Computed values

Q: What does r²SCAN give for orthorhombic Ba$_{2}$CuPdGe$_{6}$ (Amm2)?
A: The density is 6.801 g/cm3, the mean nearest-neighbour distance is 2.710 Å, the a-axis lattice constant is 6.466 Å, the b-axis lattice constant is 6.450 Å, the lattice parameter c is 10.31 Å and the mean distance between the palladium site and the 5 closest atoms is 2.556 Å.

Q: What does r²SCAN give for H4NiO2Br2 (C2/m)?
A: The maximum local spin moment is 1.621 μ_B.